r2SCAN gives orthorhombic Tb$_3$ReO$_7$ (Amm2) an electron effective mass m$_n$* (density of states) of 8.3 m_e, a conduction band effective density of states N$_c$ at 300 K of 6e+20 cm^-3, an energy separation to the next conduction band of the same spin of 0.00 eV, a m$_h$* of 16 m_e, an effective hole mass for density of states calculations of 8.5 m_e and a hole effective density of states (Nv) at 300 K of 6.2e+20 cm^-3.
r2SCAN+rVV10 predicts that monoclinic Cs$_4$BrClF$_2$ (P2/m) has an electron effective mass m$_n$* (density of states) of 0.41 m_e, a conduction band effective density of states N$_c$ at 300 K of 6.6e+18 cm^-3, an E$_{CB2}$ − E$_{CB1}$ of 0.13 eV, a m$_h$* of 4.5 m_e, an effective hole mass for density of states calculations of 7.4 m_e and a hole effective density of states (Nv) at 300 K of 5.1e+20 cm^-3.
r2SCAN predicts that monoclinic Tl$_2$OsCl$_2$F$_4$ (C2/m) has an electron effective mass m$_n$* (density of states) of 14 m_e, a conduction band effective density of states N$_c$ at 300 K of 1.3e+21 cm^-3, an energy separation to the next conduction band of the same spin of 0.00 eV, a m$_h$* of 48 m_e, an effective hole mass for density of states calculations of 13 m_e and a hole effective density of states (Nv) at 300 K of 1.2e+21 cm^-3.
r2SCAN+U+rVV10 predicts that trigonal Rb$_3$LiCr$_2$Br$_9$ (P$\bar{3}$m1) has an electron effective mass m$_n$* (density of states) of 0.51 m_e, a conduction band effective density of states N$_c$ at 300 K of 9e+18 cm^-3, an energy separation to the next conduction band of the same spin of 0.22 eV, an energy offset to the CBM of the other spin channel of 2.38 eV, a m$_h$* of 1.9 m_e and an effective hole mass for density of states calculations of 2.5 m_e.
r2SCAN predicts that Y2ZnO4 (C2/m) has an electron effective mass m$_n$* (density of states) of 0.58 m_e, a conduction band effective density of states N$_c$ at 300 K of 1.1e+19 cm^-3, an E$_{CB2}$ − E$_{CB1}$ of 1.52 eV, a m$_h$* of 2.1 m_e, an effective hole mass for density of states calculations of 2.4 m_e and a hole effective density of states (Nv) at 300 K of 9.4e+19 cm^-3.
r2SCAN+rVV10 gives FrGd2CuS4 (Cmcm) an electron effective mass m$_n$* (density of states) of 0.93 m_e, a conduction band effective density of states N$_c$ at 300 K of 2.2e+19 cm^-3, an energy separation to the next conduction band of the same spin of 0.00 eV, a m$_h$* of 2.1 m_e, an effective hole mass for density of states calculations of 3.2 m_e and a hole effective density of states (Nv) at 300 K of 1.5e+20 cm^-3.
r2SCAN+U predicts that tetragonal GaCrWO$_6$ (P4$_2$nm) has an electron effective mass m$_n$* (density of states) of 3.3 m_e, a conduction band effective density of states N$_c$ at 300 K of 1.5e+20 cm^-3, an energy separation to the next conduction band of the same spin of 0.06 eV, a m$_h$* of 6.9 m_e, an effective hole mass for density of states calculations of 11 m_e and a hole effective density of states (Nv) at 300 K of 8.8e+20 cm^-3.
r2SCAN predicts that monoclinic NaBa$_2$Cu$_3$S$_5$ (C2/m) has an electron effective mass m$_n$* (density of states) of 3.2 m_e, a conduction band effective density of states N$_c$ at 300 K of 1.4e+20 cm^-3, an E$_{CB2}$ − E$_{CB1}$ of 0.09 eV, a m$_h$* of 1.7 m_e, an effective hole mass for density of states calculations of 3.4 m_e and a hole effective density of states (Nv) at 300 K of 1.6e+20 cm^-3.
r2SCAN+rVV10 predicts that monoclinic Tl$_3$CeDy$_2$S$_6$ (C2/m) has an electron effective mass m$_n$* (density of states) of 5.8 m_e, a conduction band effective density of states N$_c$ at 300 K of 3.5e+20 cm^-3, an energy separation to the next conduction band of the same spin of 0.00 eV, an effective hole mass for density of states calculations of 22 m_e, a hole effective density of states (Nv) at 300 K of 2.5e+21 cm^-3 and a valence-band separation E$_{v1}$ − E$_{v2}$ within the VBM spin channel of 0.92 eV.
r2SCAN+U+rVV10 predicts that trigonal HgNi$_2$Br$_6$ (P$\bar{3}$1m) has an electron effective mass m$_n$* (density of states) of 19 m_e, a conduction band effective density of states N$_c$ at 300 K of 2.2e+21 cm^-3, an energy separation to the next conduction band of the same spin of 0.00 eV, a m$_h$* of 1.5 m_e, an effective hole mass for density of states calculations of 6.0 m_e and a hole effective density of states (Nv) at 300 K of 3.7e+20 cm^-3.
r2SCAN gives Rb₃MnH₈ (P6₃mc, hexagonal) an electron effective mass m$_n$* (density of states) of 15 m_e, a conduction band effective density of states N$_c$ at 300 K of 1.4e+21 cm^-3, an energy separation to the next conduction band of the same spin of 0.00 eV, an energy offset to the CBM of the other spin channel of 0.69 eV, a m$_h$* of 4.2 m_e and an effective hole mass for density of states calculations of 9.6 m_e.
r2SCAN+rVV10 gives trigonal LiBaYCl$_6$ (P$\bar{3}$1c) an electron effective mass m$_n$* (density of states) of 8.8 m_e, a conduction band effective density of states N$_c$ at 300 K of 6.5e+20 cm^-3, an E$_{CB2}$ − E$_{CB1}$ of 0.00 eV, a m$_h$* of 8.2 m_e, an effective hole mass for density of states calculations of 16 m_e and a hole effective density of states (Nv) at 300 K of 1.6e+21 cm^-3.
r2SCAN+rVV10 gives orthorhombic La$_2$AuAlTe$_5$ (Cmc2$_1$) an electron effective mass m$_n$* (density of states) of 0.41 m_e, a conduction band effective density of states N$_c$ at 300 K of 6.7e+18 cm^-3, an E$_{CB2}$ − E$_{CB1}$ of 0.27 eV, a m$_h$* of 0.58 m_e, an effective hole mass for density of states calculations of 0.95 m_e and a hole effective density of states (Nv) at 300 K of 2.3e+19 cm^-3.
r2SCAN predicts that orthorhombic NiIn$_{10}$S$_{10}$ (Pbam) has an electron effective mass m$_n$* (density of states) of 0.19 m_e, a conduction band effective density of states N$_c$ at 300 K of 2e+18 cm^-3, an E$_{CB2}$ − E$_{CB1}$ of 0.73 eV, a m$_h$* of 0.52 m_e, an effective hole mass for density of states calculations of 0.61 m_e and a hole effective density of states (Nv) at 300 K of 1.2e+19 cm^-3.
r2SCAN gives monoclinic K$_2$TmYO$_4$ (P2/m) an electron effective mass m$_n$* (density of states) of 0.95 m_e, a conduction band effective density of states N$_c$ at 300 K of 2.3e+19 cm^-3, an E$_{CB2}$ − E$_{CB1}$ of 0.05 eV, a m$_h$* of 2.1 m_e, an effective hole mass for density of states calculations of 4.3 m_e and a hole effective density of states (Nv) at 300 K of 2.3e+20 cm^-3.
r2SCAN predicts that rhombohedral Nb$_3$AsP$_6$O$_{24}$ (R3) has an electron effective mass m$_n$* (density of states) of 6.2 m_e, a conduction band effective density of states N$_c$ at 300 K of 3.9e+20 cm^-3, an E$_{CB2}$ − E$_{CB1}$ of 0.00 eV, a m$_h$* of 6.4 m_e, an effective hole mass for density of states calculations of 11 m_e and a hole effective density of states (Nv) at 300 K of 8.9e+20 cm^-3.
r2SCAN predicts that TlGdBeF6 (P21/m) has an electron effective mass m$_n$* (density of states) of 44 m_e, a conduction band effective density of states N$_c$ at 300 K of 7.3e+21 cm^-3, an energy separation to the next conduction band of the same spin of 0.00 eV, an energy offset to the CBM of the other spin channel of 0.52 eV, a m$_h$* of 3.2 m_e and an effective hole mass for density of states calculations of 5.8 m_e.
r2SCAN predicts that triclinic NiNp$_3$O$_{10}$ (P$\bar{1}$) has an electron effective mass m$_n$* (density of states) of 13 m_e, a conduction band effective density of states N$_c$ at 300 K of 1.2e+21 cm^-3, an energy separation to the next conduction band of the same spin of 0.00 eV, an effective hole mass for density of states calculations of 22 m_e, a hole effective density of states (Nv) at 300 K of 2.6e+21 cm^-3 and a valence-band separation E$_{v1}$ − E$_{v2}$ within the VBM spin channel of 0.03 eV.
r2SCAN+U predicts that Ca₂AlTiO₅ (Cc, monoclinic) has an electron effective mass m$_n$* (density of states) of 1.0 m_e, a conduction band effective density of states N$_c$ at 300 K of 2.7e+19 cm^-3, an energy separation to the next conduction band of the same spin of 0.50 eV, an energy offset to the CBM of the other spin channel of 0.44 eV, a m$_h$* of 8.2 m_e and an effective hole mass for density of states calculations of 12 m_e.
r2SCAN+rVV10 gives monoclinic Cs$_3$Nd$_2$ScTe$_6$ (C2/m) an electron effective mass m$_n$* (density of states) of 1.4 m_e, a conduction band effective density of states N$_c$ at 300 K of 4.1e+19 cm^-3, an E$_{CB2}$ − E$_{CB1}$ of 0.17 eV, a m$_h$* of 0.54 m_e, an effective hole mass for density of states calculations of 0.97 m_e and a hole effective density of states (Nv) at 300 K of 2.4e+19 cm^-3.
r2SCAN+rVV10 predicts that monoclinic gallium(III) telluride (Cc) has an electron effective mass m$_n$* (density of states) of 0.54 m_e, a conduction band effective density of states N$_c$ at 300 K of 9.9e+18 cm^-3, an E$_{CB2}$ − E$_{CB1}$ of 0.11 eV, a m$_h$* of 0.40 m_e, an effective hole mass for density of states calculations of 0.70 m_e and a hole effective density of states (Nv) at 300 K of 1.5e+19 cm^-3. Experiment gives Ga2Te3 (α, cubic, F-43m) a hole mass of 0.23 m_e.
r2SCAN gives monoclinic Li$_3$YPu$_2$S$_6$ (C2/m) an electron effective mass m$_n$* (density of states) of 18 m_e, a conduction band effective density of states N$_c$ at 300 K of 1.9e+21 cm^-3, an energy separation to the next conduction band of the same spin of 0.00 eV, an effective hole mass for density of states calculations of 21 m_e, a hole effective density of states (Nv) at 300 K of 2.4e+21 cm^-3 and a valence-band separation E$_{v1}$ − E$_{v2}$ within the VBM spin channel of 0.00 eV.
r2SCAN+rVV10 gives triclinic C$_7$H$_7$BrN$_2$O (P$\bar{1}$) an electron effective mass m$_n$* (density of states) of 3.2 m_e, a conduction band effective density of states N$_c$ at 300 K of 1.4e+20 cm^-3, an E$_{CB2}$ − E$_{CB1}$ of 0.36 eV, a m$_h$* of 8.3 m_e, an effective hole mass for density of states calculations of 8.5 m_e and a hole effective density of states (Nv) at 300 K of 6.2e+20 cm^-3.
r2SCAN gives LiZnGaF₆ (P4₂nm, tetragonal) an electron effective mass m$_n$* (density of states) of 0.55 m_e, a conduction band effective density of states N$_c$ at 300 K of 1e+19 cm^-3, an E$_{CB2}$ − E$_{CB1}$ of 1.64 eV, a m$_h$* of 3.1 m_e, an effective hole mass for density of states calculations of 21 m_e and a hole effective density of states (Nv) at 300 K of 2.5e+21 cm^-3.
r2SCAN+rVV10 predicts that monoclinic Rb$_2$TeSe$_4$ (C2/m) has an electron effective mass m$_n$* (density of states) of 1.7 m_e, a conduction band effective density of states N$_c$ at 300 K of 5.4e+19 cm^-3, an E$_{CB2}$ − E$_{CB1}$ of 0.64 eV, a m$_h$* of 0.72 m_e, an effective hole mass for density of states calculations of 1.2 m_e and a hole effective density of states (Nv) at 300 K of 3.3e+19 cm^-3.
r2SCAN+rVV10 predicts that monoclinic RbSnBrCl$_2$ (P2$_1$/m) has an electron effective mass m$_n$* (density of states) of 2.4 m_e, a conduction band effective density of states N$_c$ at 300 K of 9.6e+19 cm^-3, an E$_{CB2}$ − E$_{CB1}$ of 0.11 eV, a m$_h$* of 1.0 m_e, an effective hole mass for density of states calculations of 5.0 m_e and a hole effective density of states (Nv) at 300 K of 2.8e+20 cm^-3.
r2SCAN predicts that SrCaSn (P4/nmm) has an electron effective mass m$_n$* (density of states) of 0.61 m_e, a conduction band effective density of states N$_c$ at 300 K of 1.2e+19 cm^-3, an E$_{CB2}$ − E$_{CB1}$ of 0.00 eV, a m$_h$* of 0.95 m_e, an effective hole mass for density of states calculations of 2.5 m_e and a hole effective density of states (Nv) at 300 K of 9.9e+19 cm^-3.
r2SCAN+U+rVV10 gives monoclinic NaPbMnCl$_6$ (C2) an electron effective mass m$_n$* (density of states) of 3.1 m_e, a conduction band effective density of states N$_c$ at 300 K of 1.3e+20 cm^-3, an energy separation to the next conduction band of the same spin of 4.05 eV, an energy offset to the CBM of the other spin channel of 2.67 eV, a m$_h$* of 0.99 m_e and an effective hole mass for density of states calculations of 1.0 m_e.
r2SCAN predicts that natisite-type Li$_2$TiGeO$_5$ has an electron effective mass m$_n$* (density of states) of 5.6 m_e, a conduction band effective density of states N$_c$ at 300 K of 3.3e+20 cm^-3, an E$_{CB2}$ − E$_{CB1}$ of 0.00 eV, a m$_h$* of 1.7 m_e, an effective hole mass for density of states calculations of 1.7 m_e and a hole effective density of states (Nv) at 300 K of 5.7e+19 cm^-3.
r2SCAN+rVV10 gives monoclinic C$_{14}$H$_{10}$Cl$_2$N$_4$ (C2/c) an electron effective mass m$_n$* (density of states) of 6.7 m_e, a conduction band effective density of states N$_c$ at 300 K of 4.4e+20 cm^-3, an E$_{CB2}$ − E$_{CB1}$ of 0.00 eV, a m$_h$* of 15 m_e, an effective hole mass for density of states calculations of 8.2 m_e and a hole effective density of states (Nv) at 300 K of 5.9e+20 cm^-3.
r2SCAN predicts that monoclinic Na$_2$PtRh$_2$O$_6$ (C2/m) has an electron effective mass m$_n$* (density of states) of 2.2 m_e, a conduction band effective density of states N$_c$ at 300 K of 7.9e+19 cm^-3, an E$_{CB2}$ − E$_{CB1}$ of 0.24 eV, a m$_h$* of 6.3 m_e, an effective hole mass for density of states calculations of 17 m_e and a hole effective density of states (Nv) at 300 K of 1.7e+21 cm^-3.
r2SCAN+rVV10 predicts that orthorhombic K$_2$LiGeCl$_5$ (Cmc2$_1$) has an electron effective mass m$_n$* (density of states) of 3.6 m_e, a conduction band effective density of states N$_c$ at 300 K of 1.7e+20 cm^-3, an E$_{CB2}$ − E$_{CB1}$ of 0.05 eV, a m$_h$* of 2.3 m_e, an effective hole mass for density of states calculations of 3.7 m_e and a hole effective density of states (Nv) at 300 K of 1.8e+20 cm^-3.